We ran DFT (PBE) on Mg6TeSeO12 (space group #148) (remark: doubtful: it includes the strain energy of another functional's geometry) and found that its energy of mixing from Mg3TeO6 and Mg3SeO6 in the R-3 structure is 10.62 meV/atom.